Calculated properties

formula & space group & case & functional & remark & ionization potential [eV] & lab value \\
\hline
LiMgN & P42/mmc & (101) surface, 11.5 Å film & PBEsol+D3(BJ) & - & 3.22 & - \\
GaSb & - & (110) film, about 9 Å thick, with As for the outermost Sb & r²SCAN & - & 4.84 & - \\
chalcopyrite InAgSe$_2$ & I$\bar{4}$2d, no. 122 & (110) slab, film thickness 8.8 Å & r²SCAN & - & 5.90 & - \\
ordered Mg$_{0.5}$Zn$_{0.5}$F$_2$ & P$\bar{4}$2$_1$m, no. 113 & (100) slab, film thickness 9.5 Å & PBEsol+D3(BJ) & - & 8.91 & - \\
ordered Si$_{0.5}$Ge$_{0.5}$ & C2/c, no. 15 & (010) slab, 11.8-Å-thick slab passivated with hydrogen & HSE06@PBE & - & 4.81 & - \\
NbZrBSi & R3m, no. 160 & (11$\bar{2}$0) slab, film thickness 3.4 Å & GGA-PBE & - & 4.11 & - \\
In$_3$As$_2$Sb & P3m1, no. 156 & (11$\bar{2}$0) slab, film thickness 6.6 Å & DFT-LDA & - & 4.93 & - \\
monoclinic ZrO2 & P21/c & (001) surface, 5.2 Å film & HSE06@PBE & - & 8.33 & - \\
molybdite (MoO$_3$) & - & two-dimensional (2D) nanosheet, 1 monolayer & r2SCAN+rVV10 & - & 8.85 & MoO3 (Pnma): ionisation energy = 9.5 eV \\
GeSiN2O & P21 & (001) surface, 19.3 Å film & GGA-PBEsol & - & 6.55 & - \\
LaLuCO & R3m & (11-20) surface, 5.3 Å film & GGA-PBEsol & - & 2.63 & - \\
Ta$_2$O$_5$ & Cmmm, no. 65 & (010) slab, film thickness 6.5 Å & GGA-PBEsol & - & 5.65 & - \\
GeBiScTe$_4$ & - & neutral missing Te atom (next to 3 Ge and 3 Sc) in a sheet, supercell of 28 atoms & GGA-PBEsol & doubtful & 5.30 & - \\
WMoSe3Te & C2/m & sheet, 2 layers & r²SCAN & - & 4.64 & - \\
NbTaO$_5$ & Pmn2$_1$, no. 31 & (100) slab, film thickness 3.9 Å & GGA-PBE & - & 6.78 & - \\
ordered Sr$_{0.5}$Ca$_{0.5}$Cd$_2$Sb$_2$ & C2/m, no. 12 & (010) slab, film thickness 4.7 Å & GGA-PBEsol & - & 4.57 & - \\
B$_3$P$_2$Sb & P3m1, no. 156 & (11$\bar{2}$0) slab, film thickness 8.5 Å & HSE06@PBE & - & 5.19 & - \\
ordered GaP$_{0.4}$As$_{0.6}$ & R3m, no. 160 & (11$\bar{2}$0) slab, film thickness 6.0 Å & PBE+D3 & - & 5.06 & - \\
Ge$_5$SiAsP$_5$ & Cm, no. 8 & two-dimensional (2D) nanosheet, 3-layer-thick film & r2SCAN+D3(BJ) & doubtful & 5.39 & - \\
GeSe$_2$ & - & neutral Se-on-Ge antisite defect in a sheet, supercell of 36 atoms & GGA-PBE & - & 4.94 & - \\
AlBAs$_2$ & - & (11$\bar{2}$0) slab, ~9 Å slab cut parallel to {110} of the cubic parent structure, with Sb occupying the outermost As sites & GGA-PBEsol & - & 4.78 & - \\
ordered GaP$_{0.5}$As$_{0.25}$Sb$_{0.25}$ & R3m, no. 160 & (11$\bar{2}$0) slab, film thickness 4.0 Å & r²SCAN & - & 5.48 & - \\
PbSeO3 & P21/m & (001) surface, 19.2 Å film & GGA-PBEsol & - & 5.70 & - \\
ordered In$_{0.5}$Ga$_{0.5}$Se & - & two-dimensional (2D) nanosheet, with +2% equibiaxial strain applied in the sheet plane & GGA-PBEsol & doubtful & 5.92 & - \\